{"compound": "Li/Si co-substituted wurtzite GaN with cation-site fractions of 12.5% Li and 25% Si", "system": "relaxed lattice parameters and positions (zero stress), one Ga30Si12Li6N48 SQS, no configurational averaging", "method": "r2SCAN meta-GGA", "remark": "the same calculation in HSE06 missed its lab check", "calculated VBM–CBM gap (counting any defect levels) [eV]": 1.8}